First-principles data

[Boltzmann equation in r2SCAN, with S's mass set to 91] orthorhombic AuZr3S in #63, temperature: 300, mass of: S, mass: 91.0 (remark: without scattering by electrons; metallic, and in good metals electrons carry most of the heat; the lattice part leaves out scattering by electrons, so may be too high): phonon thermal conductivity along the b axis at T = 300 K from r²SCAN Boltzmann transport calculations with the mass of one atomic species modified = 1.93 W/m·K, r²SCAN Boltzmann transport lattice thermal conductivity κ_lat along c at 300 K with an artificial mass for one element = 4.51 W/m·K
[DFT-r2SCAN] monoclinic Ga2Sr3As4 in #15: BTE-calculated LTC along the a axis at 300 K using r2SCAN = 1.55 W/m·K, κ_lat,b (300 K, BTE, r2SCAN) = 1.70 W/m·K, lattice thermal conductivity κL in the c direction at 300 K from the phonon BTE with the r2SCAN functional = 1.35 W/m·K, r2SCAN BTE mean free path Λ50 at 50% thermal conductivity accumulation at 300 K = 29.9 nm, isotopically pure average lattice thermal conductivity at 300 K (r2SCAN, BTE) = 1.54 W/m·K, Γ_4ph/Γ_total of heat-carrying phonons at 300 K (r2SCAN, BTE) = 10.4 %
[r2SCAN with independent particles and HSE06's gap, at long wavelengths] triclinic Ti6Bi7LaO24 in #1: Δn(ω→0) in the IPA = 0.047, n(0) (IPA) = 2.32
[r2SCAN+rVV10] tetragonal MgCu2GeTe4 in #121: highest principal lattice thermal conductivity (LTC) at 300 K from an r2SCAN phonon BTE calculation = 6.68 W/m·K
[DFT-HSE06] rhombohedral UCaO4: calculated energy gap = 3.89 eV
[DFT-r2SCAN] orthorhombic Sc3As2 in #62, (301) surface plane: surface energy per unit area = 1.20 J/m2
[r2SCAN+U] Mn(IO3)2 in P21: average sound velocity vm = 2.11 km/s, maximum sound velocity over all directions = 4.37 km/s, minimum sound velocity over all directions = 1.27 km/s, polycrystalline acoustic impedance = 16.4 MRayl, Cahill minimum thermal conductivity κ_min at 300 K = 0.63 W/m·K
[HSE06+D3] rhombohedral SnSiO3 in #148: calculated energy gap = 2.01 eV